Computed values

crystal & symmetry & case & method & remark & energy relative to the parallel start [meV per Fe atom] \\
\hline
cubic HfFe$_4$Al & F$\bar{4}$3m & up-up-down-down antiferromagnetic order & PBEsol & doubtful & 137.5 \\